compound & system & functional & remark & shortest Ti-Co distance from the solute [Å] & shortest Ti-Si distance from the solute [Å] & Bader charge of the Ti solute [e] & Hirshfeld magnetic moment of the Ti solute [μB] & Voronoi volume of the Ti solute [Å³] \\
\hline
Si-site Ti at the coincidence heterointerface of CoSi₂(111) (Si termination) with TaN(0001) (WC prototype, Ta termination) & most stable solute position, Γ = 1/0.86 atoms/nm², 7:12 interface supercell, twisted by 10.9°, TaN lattice strained -2.2% and -2.2% & DFT (r2SCAN) & an idealized interface, with no sites tried inside the TaN & 2.34 & 2.65 & 1.42 & 0.00 & 14.4 \\